vacuum-separated ZrO2 (101) slab containing 6 cation planes and constructed from the tetragonal structure (space group P42/nmc), 2 La on Zr sites and 1 O vacancy per 45 Å² cell, dopants in the innermost layers, clean surfaces, indices of the 3.6 × 3.6 × 5.2 Å bulk cell
functional: LDA on r2SCAN+rVV10 geometries
remark: not checked against measurements; the doped film is only metastable
energy of solution of lanthanum from hexagonal La2O3, forming monoclinic ZrO2: -0.051 eV per La
magnitude of the doping-induced change in the vacuum-level step: 0.45 eV

slab model of the monoclinic Hf0.5Zr0.5O2 (-111) surface (P21/c, free-standing, 6 cation layers), Hf and Zr in alternate planes, bare, doped with 1 La for Hf and 1 interstitial H per 44 Å² cell, dopants in the middle layers
functional: r2SCAN+rVV10
remark: not checked against measurements
dopant solution energy (H2O and hexagonal La2O3 consumed, monoclinic HfO2 formed): 0.782 eV per La
magnitude of the doping-induced change in the vacuum-level step: 0.65 eV